tetragonal rutile VO2 by PBE => Poisson's ratio (Hill average) 0.279, longitudinal speed of sound in a polycrystal 9.101 km/s, transverse speed of sound in a polycrystal 5.041 km/s, elastic Debye temperature 777.6 K; vs experiment: VO2 (phase not stated): Debye temperature = 700 K (powder, calorimetric, from heat capacity at 150 K, insulating phase)
TaNbN2 (Imm2) by LDA => density of states within about 0.2 eV of the Fermi level 0.079 states/eV per atom